DFT results

- tetragonal Ag₃In₂Sn (space group P4/mmm): DFT-LDA calculated energy band gap 0.00 eV
- rhombohedral RhCo₃Pt (space group R3m), +1.6% biaxial strain in the (0001) plane, other dimensions held: DFT-LDA magnetization M 1.13 μB per atom